* C (carbon) (Fd-3m), Mg substitutional adjacent to a Ge substitutional, +1 charge state, S = 1/2, symmetry close to Cs: HSE06 net spin magnetization summed over all C sites 0.98 electrons, net spin magnetization summed over all Ge sites -0.01 electrons, net spin magnetization summed over all Mg sites 0.03 electrons
* 4H-silicon carbide (P6_3mc), Se dopant on a C site, 4H polytype, C(h) site, q = +1, S = 1/2, symmetry ~Cs: DD-PBE0 on HSE06 geometries net spin magnetization summed over all C sites 0.28 electrons, net spin magnetization summed over all Se sites 0.02 electrons, net spin magnetization summed over all Si sites 0.70 electrons